Crystal	Space group	System	Theory	Magnetic moment [μB/atom]
CeOTe	P3m1	-1.6% biaxial strain in the (11-20) plane	LDA	0.01
HfVTi2O8	P422, no. 89	-	GGA-PBE	0.08